Compound & Symmetry & Functional & Elastic stiffness coefficient c$_{33}$ [GPa] & Elastic stiffness coefficient c$_{44}$ [GPa] & Highest Gamma-point phonon wavenumber of the calculated cell [cm-1] & Mixing energy relative to MgCdTe$_{2}$ and MgZnTe$_{2}$ in the R3m structure [meV atom⁻¹] \\
\hline
ordered Mg$_{0.5}$Zn$_{0.125}$Cd$_{0.375}$Te & R3m & DFT (PBEsol) & 63.81 & 11.57 & 271.0 & 1.146 \\